Calculated properties

| Formula | System | Theory | Remark | E_act vs. separately adsorbed reactants [eV] |
|---|---|---|---|---|
| reaction MoO2Cl2* + SiH3* → MoO2Cl* + SiH3Cl* on Mo/Si-terminated tetragonal MoSi2(110) | - | rev-vdW-DF2 | this method missed its lab check | 0.70 |
| step from cyclo[C(CHCH3)CHCHCHCH]* and O* (initial state) to cyclo[C(CHCH2)CHCHCHCH]* and OH* (final state) on the Ir(211) facet | - | rev-vdW-DF2 | this method missed its lab check | 1.32 |
| the reaction cod* + O* → cyclo[CCH2CH2CHCHCH2CH2CH]* + OH* on Ru(0001) | cod: 1,5-cyclooctadiene | optB88-vdW//rev-vdW-DF2 | the same calculation in rev-vdW-DF2 missed its lab check | 1.28 |
| reaction MoO2(acac)2* + O* → MoO2(acac)* + CH3C(O)2CHC(CH3)O* on Mo(110) | acac: acetylacetonate | r2SCAN+rVV10//rev-vdW-DF2 | the same calculation in rev-vdW-DF2 missed its lab check; the saddle has no imaginary mode on a rigid slab | 1.71 |
| W(CH3)* + O* -> W(CH2)* + OH* on W (110) | - | r2SCAN+rVV10//rev-vdW-DF2 | the same calculation in rev-vdW-DF2 missed its lab check | 1.50 |
| Al(CH3)2Cl2* + Ir(CO)3* -> Ir(CH3)(CO)3* + Al(CH3)Cl2* on Al/Ir-terminated IrAl (110) | - | r2SCAN+rVV10//rev-vdW-DF2 | the same calculation in rev-vdW-DF2 missed its lab check; further bonds break past the saddle | 1.40 |
| reaction of adsorbed Ti(CH3CH(CH2)CH3)F3 with adsorbed H to give adsorbed TiF3 and CH3CH(CH3)CH3 on Al-terminated Al3Ti(110) | - | r2SCAN+rVV10//rev-vdW-DF2 | the same calculation in rev-vdW-DF2 missed its lab check | 0.77 |
| the reaction RuCl2(CO)3* + Al* → RuCl(CO)3* + AlCl* on Al-terminated RuAl(100) | - | optB88-vdW//rev-vdW-DF2 | the same calculation in rev-vdW-DF2 missed its lab check; a lower minimum lies just before the saddle; the top lies below the separated reactants or products | -0.11 |
| reaction TiBr4* + SiCl3* → TiBr3* + SiBrCl3* on Si-terminated C49-TiSi2(021) (axes a < c < b) | - | r2SCAN+rVV10//rev-vdW-DF2 | the same calculation in rev-vdW-DF2 missed its lab check; the path may rise further; only an estimate, as no saddle converged; further bonds break past the saddle; the top lies below the separated reactants or products | -0.05 |
| CH2CH(CH)O* + O* -> CH2CH(C)O* + OH* on Rh (211) | - | r2SCAN+rVV10//rev-vdW-DF2 | the same calculation in rev-vdW-DF2 missed its lab check; the slab's lower magnetic state isn't used | 1.33 |
| the reaction TaNCl3* + H* → TaNCl2* + HCl* on N-terminated ε-TaN(10-11) | - | RPBE//rev-vdW-DF2 | probably too high; only an estimate, as no saddle converged; a reactant or product has no intact minimum | 2.71 |
| Al(CH3CH(CH2)CH3)3* + NiCl2* → Al(CH3CH(CH2)CH3)3Cl* + NiCl* on the Al/Ni-terminated NiAl(110) surface | - | RPBE//rev-vdW-DF2 | DFT didn't follow the whole path | 0.65 |
| H2* + Cl* → HCl* + H* on an N/Ti-terminated TiN(100) slab | - | r2SCAN+rVV10//rev-vdW-DF2 | the same calculation in rev-vdW-DF2 missed its lab check; freeing the products takes more than this barrier; a reactant or product has no intact minimum | 1.87 |
| conversion of Mo(NH2)F4* and H* to Mo(NH2)F3* and HF* on the mixed Mo–N termination of β-Mo2N(001) | - | optB88-vdW//rev-vdW-DF2 | the same calculation in rev-vdW-DF2 missed its lab check; the barrier may be too low, as DFT didn't follow the whole path | 2.12 |
| Langmuir–Hinshelwood step TaCl4(ad) + Al(CH3CH(CH2)CH3)3Cl(ad) → Ta(CH3CH(CH2)CH3)Cl4(ad) + Al(CH3CH(CH2)CH3)2Cl(ad) on Al-terminated Al3Ta(110) | - | optB88-vdW//rev-vdW-DF2 | the same calculation in rev-vdW-DF2 missed its lab check; the program warned about an electronic state; the surface itself rearranges | 2.10 |
| CH3CH2C(O)CHCHCHCH* + O* -> CH3CHC(O)CHCHCHCH* + OH* on Ni (111) | - | r2SCAN+rVV10//rev-vdW-DF2 | the same calculation in rev-vdW-DF2 missed its lab check; the barrier may be too low, as DFT didn't follow the whole path | 0.67 |
| step from cyclo[C(O)CH2CHCHCHCH2CH2CH]* and O* (initial state) to cyclo[C(O)CH2CHCHCHCHCH2CH]* and OH* (final state) on the Cu(111) facet | - | r2SCAN+rVV10//rev-vdW-DF2 | the same calculation in rev-vdW-DF2 missed its lab check | 0.61 |
| CH2C(CH)O* + O* -> CH2C(C)O* + OH* on Pt (111) | - | RPBE//rev-vdW-DF2 | - | 1.42 |
| reaction Cu(CH3CH(CH2)CH3)* + H* → Cu* + CH3CH(CH3)CH3* on Al-terminated θ-CuAl2(001) | - | optB88-vdW//rev-vdW-DF2 | the same calculation in rev-vdW-DF2 missed its lab check; a lower minimum lies just before the saddle | 0.80 |
| the reaction CH3* + O* → CH2* + OH* on Co(0001) | - | RPBE//rev-vdW-DF2 | - | 1.31 |
| the reaction TiI4* + AlI2* → AlI3* + TiI3* on Al-terminated γ-TiAl(110) | - | RPBE//rev-vdW-DF2 | may include the slab's own magnetism; an adsorbed state has a lower form, perhaps behind a barrier; the path may rise further; a lower minimum lies just before the saddle; only an estimate, as no saddle converged; a reactant or product has no intact minimum; further bonds break past the saddle | 0.32 |
| elementary step SiI* + H* → HI* + Si* on CoSi(100) with mixed Co/Si termination | - | RPBE//rev-vdW-DF2 | the saddle is mainly another motion than the bond's breaking | 1.14 |
| reaction Co(acac)2* + H* → Co(acac)* + Hacac* on Si-terminated CoSi2(111) | Hacac: acetylacetone (enol), acac: acetylacetonate | r2SCAN+rVV10//rev-vdW-DF2 | the same calculation in rev-vdW-DF2 missed its lab check; a lower path, on which other bonds change too, may exist; only an estimate, as no saddle converged | 1.00 |
| Ta(CH3)3Cl2 + SiCl3 → Ta(CH3)3Cl + SiCl4 reaction with all species adsorbed on Si-terminated TaSi2(10-12) | - | rev-vdW-DF2 | this method missed its lab check | 1.69 |
| Cl transfer from ScCp2Cl* to AlH(CH3)2* to form ScCp2* and AlH(CH3)2Cl* on Al/Sc-terminated Al3Sc(111) | - | RPBE//rev-vdW-DF2 | the path may rise further; only an estimate, as no saddle converged; further bonds break past the saddle | 1.11 |